Computed values

LAK ΔSCF on r2SCAN geometries gives an O atom (neighbours Ga at 1.77 Å (which has 4 O), Zn at 2.03 Å (4 O), In at 2.14 Å (5 O)) in low-density a-InGaZnO4 (ρ = 4.75 g/cm³) (pristine, quenched model 3) (remark: not checked against measurements; a learned potential made the glass) a core-level O 1s binding-energy shift (relative to its element's mean in the defect-free film) of -0.06 eV.